DFT results

formula	symmetry	case	expt.	functional	remark	result
CdCl6PbRb2	No. 123	at a pressure of 3 GPa	-	PBEsol	-	volume strain εV -8.357 %
Cd2Sc	No. 141	at the lattice parameters of ScZn2	-	revPBE	-	average DOS within approximately ±0.4 eV of the Fermi level 0.688 states/eV per atom
GeSi2	Imm2	at 1 GPa	-	Tersoff (force field)	-	min. optical phonon freq. at Γ (imag. as negative) 153.2 cm⁻¹
Pt3Ru5	No. 187	under biaxial strain of +2% in the (0001) plane	-	r2SCAN	doubtful	ΔE vs. the undeformed cell 18.38 meV atom⁻¹
Br4Cd3F2	No. 139	under biaxial strain of +2.4% in the (001) plane	-	SevenNet-0 (machine-learned potential)	-	ΔE vs. the undeformed cell 5.651 meV atom⁻¹; half-trace of the in-plane stress tensor (compression negative) 1.116 GPa
BF2O3RbZn2	No. 155	-	-	SCAN	-	V/N 15.8 Å³ per atom
Ga2InP3	No. 119	-	-	r²SCAN+D3(BJ)	-	static dielectric constant κ 11.8
GeSi3Sn2	No. 44	-	-	r2SCAN	-	a-axis length 4.137 angstrom; b 12.42 angstrom; lattice parameter c 5.866 angstrom; density 4.345 g cm⁻³; mean nearest-neighbor separation 2.474 angstrom
hexagonal GePd2	-	-	-	r²SCAN+rVV10	-	average DOS within approximately ±0.2 eV of the Fermi level 0.206 states/eV per atom
B1 AgCl	-	-	band gap = 3.25 eV (indirect)	GW (G0W0 from PBEsol)	-	theoretical electronic band gap 2.08 eV
MoO12W3	No. 75	(100) in-plane biaxial strain of -3.6%, no out-of-plane cell relaxation	-	AM05	-	electron effective mass m* 0.22 m_0
InGaAs2	R3m	on the lattice of InGaP2	-	PBE	-	mean nearest-neighbor separation 2.442 angstrom; average of the 4 shortest interatomic distances from the As site 2.490 angstrom